DFT results

Formula & Symmetry & Theory & Remark & Alloy formation enthalpy from the Pm-3m parent compounds CoFe and CoMn [meV atom⁻¹] \\
\hline
Co4MnFe3 & Im-3m & DFT-PBEsol & doubtful & -8.144 \\